Computed values

PBEsol predicts that B2 TaMo (on the lattice of WMo) has a near-Fermi-level density of states (DOS, window half-width ≈ 0.2 eV) of 0.521 states/eV per atom, a ⟨vF⟩ of 8.970 10⁵ m/s, a VRH shear modulus G of 109.3 GPa, a VRH Young's modulus of 292.7 GPa, a single-crystal elastic constant C11 of 491.2 GPa and a single-crystal elastic constant C12 of 209.2 GPa.
LDA predicts that MoW2 (I4/mmm, tetragonal) has a near-Fermi-level density of states (DOS, window half-width ≈ 0.2 eV) of 0.512 states/eV per atom, a ⟨vF⟩ of 7.384 10⁵ m/s, a VRH shear modulus G of 148.4 GPa, a VRH Young's modulus of 385.8 GPa, a single-crystal elastic constant C11 of 545.5 GPa and a single-crystal elastic constant C12 of 209.6 GPa.
PBEsol predicts that TiNi2B (Fm-3m, cubic) has a near-Fermi-level density of states (DOS, window half-width ≈ 0.2 eV) of 0.718 states/eV per atom and a ⟨vF⟩ of 2.567 10⁵ m/s.
PBEsol gives gray antimony (Sb) (-0.75% biaxial strain in the (10-10) plane) (remark: doubtful: the k-mesh, or the interpolation on it, may be too coarse) a near-Fermi-level density of states (DOS, window half-width ≈ 0.2 eV) of 0.088 states/eV per atom.